Simulation summary

Q: What does r²SCAN+rVV10 give for the band of the bend of OH bonded to Si (mixed with the Si-O stretch of OH bonded to Si; motion of the slab's own bonds; 3 modes per cell) at the reacting site after the step O-H* + HfBr4 → O-HfBr3* + HBr on (101) surface of α-cristobalite SiO2 with 4.9 Q³ silanols/nm² (cell covering 1.6 square nanometres) (remark: not checked against measurements; the product may have lower forms; less sure, as it couples to atoms that were held)?
A: The infrared band strength per cell for out-of-plane polarisation is 160 km/mol.